Simulation summary

| Crystal | Symmetry | System | Theory | Remark | Formation energy per atom [eV per atom] | expt. |
|---|---|---|---|---|---|---|
| K2MoCl3Br3 | R3m, #160 | - | DFT-PBE | - | -1.31 | - |
| Co2NiPt3 | P-3m1, #164 | - | DFT-PBE | - | 0.05 | - |
| ReMn2Si | Fm-3m | - | DFT-PBEsol | - | -0.23 | - |
| SiGe | P3m1, #156 | - | PET-OMat-S (machine-learned potential) | - | 0.02 | - |
| Ga2AlP3 | Cm, #8 | ordered, space group Cm, 39% unlike pairs | DFT (LDA) | - | -0.47 | - |
| AuAgZn2 | P4/mmm, #123 | - | DFT-PBEsol | - | -0.15 | - |
| Ge2Au2Te5 | P-3m1 | - | DFT (LDA) | doubtful: it includes the strain energy of another functional's geometry | -0.06 | - |
| Mg2SnSiN4 | I-4, #82 | - | PBE+D3 | doubtful: it includes the strain energy of another functional's geometry | -0.76 | - |
| HfTa | R-3m | - | DFT-PBEsol | - | 0.22 | - |
| Sc2GeSiO7 | Cm | - | SevenNet-l3i5 (machine-learned potential) | - | -2.85 | - |
| MgZnSc4Se8 | F-43m, #216 | - | DFT-PBEsol | - | -1.48 | - |
| PtMo2ReS8 | P3m1, #156 | - | DFT-r2SCAN | doubtful: it includes the strain energy of another functional's geometry | -0.49 | - |
| BiRuO3 | P4mm, #99 | - | rev-vdW-DF2 | - | -1.00 | - |
| Sr2ZrTiO6 | P4mm, #99 | - | r2SCAN+rVV10 | doubtful: it includes the strain energy of another functional's geometry | -3.57 | - |
| Sn2Ge3Si3 | P3m1, #156 | - | DFT-PBEsol | - | 0.10 | - |
| Nb5C6 | P6_3/mcm, #193 | - | optB88-vdW | doubtful: it includes the strain energy of another functional's geometry | -0.20 | - |
| W3MoO12 | I4mm, #107 | - | DFT-PBE | doubtful: it includes the strain energy of another functional's geometry | -2.09 | - |
| Zn2Sn2C3 | R3m | - | SevenNet-l3i5 (machine-learned potential) | - | 0.80 | - |
| LaNbO4 | P-4m2, #115 | - | DFT-PBE | doubtful: it includes the strain energy of another functional's geometry | -2.78 | - |
| K5Cd2As3 | I4/mmm, #139 | - | DFT-PBEsol | - | -0.23 | - |
| Bi7AsSe4 | P3m1, #156 | - | revPBE+D3(BJ) | doubtful: it includes the strain energy of another functional's geometry | -0.17 | - |
| Li2GeWO6 | P4/m | - | r2SCAN+rVV10 | doubtful: it includes the strain energy of another functional's geometry | -2.11 | - |
| rock-salt LaP | Fm-3m | - | rSCAN | doubtful: it includes the strain energy of another functional's geometry | -1.81 | formation enthalpy = -72.2 kcal/mol (NaCl type) |
| CrHfN2 | P4/mmm, #123 | - | PET-OMat-S (machine-learned potential) | - | -1.12 | - |